Simulation summary

formula & space group & experiment & theory & result \\
\hline
LaMgFeH7 & R-3m & - & r2SCAN meta-GGA & D_calc 4.06 g/cm^3; E_compound − E_competing phases 6 meV per atom; cohesion energy 3.09 eV/atom \\
Au9Y8Na2 & No. 139 & - & r2SCAN+rVV10 & D_calc 9.53 g/cm^3; E_compound − E_competing phases 45 meV per atom; cohesion energy 4.54 eV/atom; electronic DOS g(E_F) 0.49 per eV per atom \\
NiCoZrSi2 & No. 129 & - & r2SCAN meta-GGA & D_calc 6.56 g/cm^3; E_compound − E_competing phases 0 meV per atom; cohesion energy 5.68 eV/atom; electronic DOS g(E_F) 0.50 per eV per atom \\
LaS & No. 221 & LaS (Fm-3m): cohesive energy = 281.16 kcal/mol; LaS (cubic, Fm-3m): density = 5.61 g/cm³ (298 K) & r2SCAN meta-GGA & D_calc 6.13 g/cm^3; E_compound − E_competing phases 311 meV per atom; cohesion energy 5.57 eV/atom; electronic DOS g(E_F) 0.44 per eV per atom \\
RhErGe & No. 62 & - & r2SCAN meta-GGA & D_calc 10.43 g/cm^3; E_compound − E_competing phases -32 meV per atom; electronic DOS g(E_F) 0.37 per eV per atom \\
palmierite-type Sr3P2O8 & - & density = 4.53 g/cm³ (trigonal) & r2SCAN meta-GGA & D_calc 4.52 g/cm^3; E_compound − E_competing phases -48 meV per atom; cohesion energy 5.85 eV/atom \\
Mg3SbAs & No. 156 & - & r2SCAN meta-GGA & D_calc 3.77 g/cm^3 \\
Sm8Sr2S9F10 & No. 139 & - & r2SCAN meta-GGA & D_calc 6.04 g/cm^3; E_compound − E_competing phases 17 meV per atom \\
Al2Pt5Y & No. 139 & - & r2SCAN meta-GGA & D_calc 14.70 g/cm^3; E_compound − E_competing phases -43 meV per atom; cohesion energy 6.10 eV/atom; electronic DOS g(E_F) 0.20 per eV per atom \\
GdO(OH) & P21/m & - & r2SCAN meta-GGA & D_calc 6.81 g/cm^3; E_compound − E_competing phases -27 meV per atom; cohesion energy 5.79 eV/atom \\
LuRb3Br6 & No. 14 & - & r2SCAN+rVV10 & D_calc 4.07 g/cm^3; E_compound − E_competing phases 23 meV per atom; cohesion energy 3.65 eV/atom \\
Ir2YB2 & No. 70 & - & r2SCAN meta-GGA & D_calc 11.29 g/cm^3; E_compound − E_competing phases -34 meV per atom; cohesion energy 6.99 eV/atom; electronic DOS g(E_F) 0.42 per eV per atom \\
ScLu2B3O9 & No. 15 & - & r2SCAN meta-GGA & D_calc 6.25 g/cm^3; cohesion energy 7.09 eV/atom \\
YOF & No. 166 & density = 5.23 g/cm³ (rhombohedral, powder, X-ray density, X-ray diffraction) & r2SCAN+rVV10 & D_calc 4.84 g/cm^3; E_compound − E_competing phases 126 meV per atom; cohesion energy 6.83 eV/atom \\
ScBaGe & No. 129 & - & GGA-PBE & D_calc 4.71 g/cm^3; E_compound − E_competing phases 57 meV per atom; cohesion energy 3.84 eV/atom; electronic DOS g(E_F) 0.94 per eV per atom \\
Cu9Cs2Te2Se5 & No. 107 & - & GGA-PBE & D_calc 6.25 g/cm^3; E_compound − E_competing phases 13 meV per atom; cohesion energy 3.16 eV/atom; electronic DOS g(E_F) 0.39 per eV per atom \\
AlScO3 & No. 148 & AlScO3 (perovskite, Pnma): density = 4.28 g/cm³ & r2SCAN meta-GGA & D_calc 3.97 g/cm^3; E_compound − E_competing phases 69 meV per atom; cohesion energy 6.74 eV/atom \\
NbInMg2O6 & No. 146 & - & r2SCAN+rVV10 & D_calc 5.26 g/cm^3; cohesion energy 5.75 eV/atom \\
trirutile Li2GeF6 & - & - & r2SCAN meta-GGA & D_calc 3.66 g/cm^3; cohesion energy 4.34 eV/atom \\
VZrGe & No. 129 & - & GGA-PBE & D_calc 6.99 g/cm^3; E_compound − E_competing phases -68 meV per atom; cohesion energy 5.78 eV/atom; electronic DOS g(E_F) 0.46 per eV per atom \\
SnBaF4 & No. 129 & density = 5.15 g/cm³ (tetragonal, X-ray density) & r2SCAN meta-GGA & D_calc 5.29 g/cm^3; E_compound − E_competing phases -26 meV per atom; cohesion energy 4.81 eV/atom \\
NdRbO2 & No. 166 & - & r2SCAN meta-GGA & D_calc 5.75 g/cm^3; E_compound − E_competing phases -109 meV per atom \\
Re2MgSr4O12 & No. 166 & - & r2SCAN meta-GGA & D_calc 6.58 g/cm^3; cohesion energy 5.72 eV/atom \\
Ba2TeI2 & No. 164 & - & r2SCAN+rVV10 & D_calc 4.61 g/cm^3; E_compound − E_competing phases 61 meV per atom; cohesion energy 4.01 eV/atom \\
PbS2O6F2 & No. 147 & - & optB86b-vdW & D_calc 4.08 g/cm^3; E_compound − E_competing phases 3 meV per atom \\
Ni2DyB2 & No. 15 & - & r2SCAN meta-GGA & D_calc 8.38 g/cm^3; E_compound − E_competing phases -30 meV per atom; electronic DOS g(E_F) 0.45 per eV per atom \\
Zr2CuS4 & No. 227 & - & r2SCAN meta-GGA & D_calc 4.42 g/cm^3; E_compound − E_competing phases -1 meV per atom; cohesion energy 5.42 eV/atom; electronic DOS g(E_F) 0.40 per eV per atom \\
NaMgAlH6 & R3 & - & r2SCAN meta-GGA & D_calc 1.41 g/cm^3; cohesion energy 2.46 eV/atom \\
Th2LaSe4 & No. 65 & - & r2SCAN meta-GGA & D_calc 7.37 g/cm^3; E_compound − E_competing phases 75 meV per atom; cohesion energy 5.67 eV/atom; electronic DOS g(E_F) 0.52 per eV per atom \\
Mo2InCsO8 & No. 164 & - & r2SCAN meta-GGA & D_calc 3.88 g/cm^3; E_compound − E_competing phases -22 meV per atom; cohesion energy 5.24 eV/atom \\
AgTaO7Se2 & No. 63 & - & r2SCAN+rVV10 & D_calc 6.15 g/cm^3; E_compound − E_competing phases -10 meV per atom; cohesion energy 4.85 eV/atom \\
AgBaP & No. 129 & - & r2SCAN+rVV10 & D_calc 6.08 g/cm^3; E_compound − E_competing phases 139 meV per atom; cohesion energy 3.73 eV/atom; electronic DOS g(E_F) 0.02 per eV per atom \\